r2SCAN meta-GGA run on ordered Cd0.75Hg0.25S [Amm2, orthorhombic], -1.5% biaxial strain in the (010) plane finished: onset of strong absorption (10 per μm) = 2.641 eV, reflectance at 589 nm = 19.50 %, refractive index at 589 nm = 2.553, extinction coefficient at 589 nm = 0.251, refractive index at 193 nm = 2.180, extinction coefficient at 193 nm = 1.208